CaCoF6 (R-3) by r2SCAN+U -> effective mass of electrons 11.00 m0